Calculated properties

HfTi5C4 [P3m1], at 8 GPa by r²SCAN → electronic density of states near the Fermi level (within about 0.2 eV) 0.293 states/eV per atom